Simulation summary

We ran vdW-DF-cx on TiSn3S4Se4 (Pm) and found that its N(E) within ~0.4 eV of E_F is 0.254 states/eV per atom. When intermetallic TaVAl6 (Amm2) is calculated with GGA-PBEsol, the N(E) within ~0.4 eV of E_F is 0.246 states/eV per atom and the ΔE vs. P4/mmm order is 1.567 meV/atom. When intermetallic NpCu4Al8 (I4/mmm) is calculated with HSE, the N(E) within ~0.4 eV of E_F is 0.208 states/eV per atom, the spin polarisation of the electronic states near the Fermi level is 6.70 % and the largest atomic spin magnetic moment is 3.695 Bohr magnetons. We ran WC on Sc8C2N2Se3S (C2/m) and found that its N(E) within ~0.4 eV of E_F is 0.281 states/eV per atom.